DFT results

compound	case	theory	remark	result
bare anatase TiO2(101)	ordered monolayer of the carboxylic acid C7HF5O2 (R-COOH → RCOO* + H*, R = pentafluorophenyl, H* on a surface anion)	rev-vdW-DF2	not checked against measurements; a small difference, which magnifies errors	differential reaction energy per molecule from 2.07 to 2.58 molecules/nm² (negative = favorable) -2.1 eV; differential reaction energy per molecule from 2.58 to 3.45 molecules/nm² (negative = favorable) -1.7 eV
clean Ni(111) single-crystal surface	ordered monolayer of the thiol C11H24OS (R-SH → RS* + ½ H2, R = 11-hydroxyundecyl)	r²SCAN+rVV10 on rev-vdW-DF2 geometries	not checked against measurements; a small difference, which magnifies errors	differential reaction energy per molecule from 3.85 to 4.81 molecules/nm² (negative = favorable) -2.5 eV; differential reaction energy per molecule from 4.81 to 5.50 molecules/nm² (negative = favorable) -3.0 eV